Computed values

LAK on r2SCAN geometries run on InGaZnO4 (amorphous, low density, 5.53 g/cm³), O atom (bonded to 3 In and 1 Ga; to 3 In without the defect; 3.04 Å from the defect) at an O vacancy with one H 4.3 Å away (charge +1; as H on metal; the missing O was bonded to 3 Ga and 1 Zn; the metals nearest to the vacant site are Ga at 2.1 Å, Zn at 2.2 Å, Ga at 2.4 Å, Ga at 2.5 Å and Ga at 3.1 Å) (remark: such values missed their lab check; a learned potential made the glass; the structure isn't a minimum in HSE06) finished: quadrupole coupling C_Q of ¹⁷O = 2.19 MHz
rev-vdW-DF2 run on reaction Si3H8* → SiH3SiH2SiH2* + H* on Si-terminated CoSi2(111) precovered with 6.3 CH2CHCH2 per nm², supercell area of 1.12 nm² (remark: this method missed its lab check on clean surfaces' barriers; the surface itself rearranges; the barrier may be too high, as the path starts above the reactants' lowest state; the layer rearranges into a higher form than its reference, and a lower one may exist; the search may have missed a lower arrangement of the layer; a lower path may have been missed; only an estimate, as no saddle converged) finished: activation barrier from the adsorbed reactant = 1.49 eV
HSE06 (partly with r2SCAN force constants) + T-matrix and Boltzmann transport run on cubic BAs (F-43m), Ti on B's site, charge -1, 2 unpaired electrons, Ti relaxed off the site, like an interstitial beside a vacancy, no free-carrier scattering, 1e20 defects/cm³ (remark: the same calculation in r2SCAN missed its lab check on dopants that give free carriers; leaves out scattering by the defect's spin or reorientation; from a small supercell, whose images affect the defect strongly) finished: reduction of the lattice thermal conductivity at 300 K = 94 %, added thermal resistivity at 300 K = 9.5 m K/kW
HSE06 run on O2 as a molecular interstitial in an amorphous oxide with cation composition In:Zn = 1:1, at a site beside a void where it rests at charge 0 as a triplet O2 molecule, with O bonded to Zn at 2.30 Å, In at 2.46 Å, and O bonded to Zn at 2.47 Å, Fermi level at the conduction band minimum, against O2 gas (remark: a learned potential made the glass; not checked against measurements, and a related check on crystals missed; without dispersion; one site in one model; includes a lasting rearrangement of the glass) finished: formation energy (charge -2) = 0.53 eV
r2SCAN run on a-In–Ga–Zn–O with cation ratio In:Ga:Zn = 2:1:1, In atom (neighbours O at 2.09, 2.13, 2.15, 2.19 and 2.22 Å; H at 1.83 Å; nearest metal Zn at 2.85 Å; 1.83 Å from the defect) at interstitial H (charge -1; as H on metal; nearest metals In at 1.8 Å, In at 1.9 Å, Zn at 2.7 Å, Zn at 3.0 Å and In at 3.2 Å) (remark: such values missed their lab check, which had only other elements; a learned potential made the glass; usually not the lowest form at this charge) finished: quadrupole coupling C_Q of ¹¹⁵In = 182 MHz, field-gradient asymmetry η = 0.30
PBEsol ΔSCF on r2SCAN+rVV10 geometries run on OH/H-terminated GaAs(110) (one OH on each top-layer Ga, one H on each top-layer As), Si atom (in Cl5Si2; bonded to 3 Cl and Si) of the adsorbed product of the step O-H* + Si2Cl6 → O-Si(SiCl3)Cl2* + HCl (SiCl3 = trichlorosilyl), θ = 0.74 nm⁻² (remark: its lab check passed, but had no case like this; the surface is metastable, as it has a lower form; the product may have lower forms) finished: core-level Si 2p3/2 binding energy (from the vacuum level of the adsorbate-free surface, calibrated to one measured line) = 107.76 eV
r2SCAN+rVV10 run on B3-type GaN with cation-site occupancies of 4.17% Li and 8.33% Ti, relaxed lattice parameters and positions (zero stress), one Ga42Ti4Li2N48 SQS, no configurational averaging finished: effective coordination number of Ga = 3.9, mean bond length of Ga = 1.943 Å, effective coordination number of Li = 3.9, mean bond length of Li = 2.026 Å, effective coordination number of Ti = 4.0, mean bond length of Ti = 1.922 Å
rev-vdW-DF2 run on adsorbed Ni(CH2CHCH2) on the Ni-terminated δ-phase Ni2Si(100) slab (lattice parameters b < a < c) with a preadsorbed SiCl coverage of 8.6 nm⁻², supercell area of 1.05 nm² (remark: the layer rearranges into a lower form than its reference) finished: longest Ni-C bond length within the adsorbate = 2.00 Å, C-H bond length within the adsorbate = 1.09 Å, C-C bond length within the adsorbate = 1.41 Å
rev-vdW-DF2 run on (CH3)3CN-precovered Mo(321) (3.0 (CH3)3CN per nm²) with adsorbed HCOO, supercell area of 1.67 nm² (remark: the layer rearranges into a higher form than its reference, and a lower one may exist; the layer has a lower arrangement that the search missed; the search may have missed a lower arrangement of the layer) finished: shortest bond from adsorbate O to surface Mo = 2.12 Å, longest O-C bond length within the adsorbate = 1.27 Å, C-H bond length within the adsorbate = 1.11 Å
RPBE on r2SCAN geometries run on TaN (P-62m), Li migration by the vacancy mechanism, on Ta's site, paired with a vacancy of Ta (remark: the same calculation in r2SCAN missed its lab check; may not be converged with the cell's size; a structure wasn't relaxed in its final electronic state) finished: activation energy of diffusion at a fixed vacancy concentration = 4.32 eV
r2SCAN + defect scattering theory run on HfSi (Pnma), V_Hf–N_i center (remark: not checked against measurements; only the initial slope, as a whole at.% may add far less; spin-orbit coupling would change it) finished: residual resistivity in the dilute limit (averaged over directions) = 125 μΩ cm per at.%, residual resistivity in the dilute limit (along a) = 125 μΩ cm per at.%, residual resistivity in the dilute limit (along b) = 112 μΩ cm per at.%, residual resistivity in the dilute limit (along c) = 139 μΩ cm per at.%
harmonic transition-state theory on rev-vdW-DF2 run on the reaction Rh(EtCp)(cod)* → Rh(cyclo[C(CHCH3)CHCHCHCH])(cod)* + H* on Rh(100), cod: 1,5-cyclooctadiene (remark: this method missed its lab check on barriers) finished: log10 of the reaction probability per collision from the gas (300 °C) = 0.0
HSE06 on r2SCAN geometries run on Si (Fd-3m), substitutional Re on the Si site at the interstitial-type Frank partial dislocation, Burgers vector 1/3⟨111⟩, line along ⟨110⟩, fault plane (111), core structure: 5/7 ring, with every atom fourfold, one defect per 15.4 Å of line (remark: not checked against measurements) finished: most stable charge state (at the core, Fermi level at mid-gap) = -1 e, most stable charge state (in the bulk, Fermi level at mid-gap) = -1 e, transition level above the bulk valence band (+1/0, at the core) = 0.24 eV, transition level above the bulk valence band (0/-1, at the core) = 0.43 eV, transition level above the bulk valence band (0/-1, in the bulk) = 0.48 eV
r2SCAN on r2SCAN+rVV10 geometries run on a free-standing (111) film of 5 cation layers cut from cubic (Fm-3m) ZrO2, with 2 × (O replaced by 2 F) on each face per 45 Å² cell (remark: not checked against measurements; the film left that phase as it relaxed, and what it became depends on the search) finished: excess energy per surface area (mean of both faces, relative to the crystal and free HF and H2O at 0 K) = -0.703 J/m², energy relative to the bulk monoclinic (P21/c) phase and free HF and H2O at 0 K = -28.4 meV per cation, magnitude of the difference between its faces' vacuum levels = 0.00 eV
rev-vdW-DF2 run on antiparallel bilayer made of MgCl2 lying on ZrS2, stacked midway between the AbC AcB and AbC BaC configurations, stacking sequence read from the bottom up, capital letters denote anions, lattice-matched by strain (remark: not checked against measurements) finished: energy relative to AbC AcB stacking = 14.66 meV per unit cell, interlayer spacing between the facing atomic planes = 3.164 Å, electrostatic potential step (vacuum above minus below) = 97.6 mV
r2SCAN+rVV10 run on (2×1)-reconstructed Ge(100) surface with each dimer atom capped by a single H, etch step (*Ge)2(*GeH)Ge• + F2(g) → (*Ge)2(*GeH)GeF + F(g) (the dangling bond taking F from F2), cell area 1.28 nm² (remark: this method missed its lab check on barriers; no saddle was found; other bonds change too; semilocal DFT tends to lower or remove radicals' barriers) finished: overall barrier (largest rise from any state to a later one, desorption included) = 3.36 eV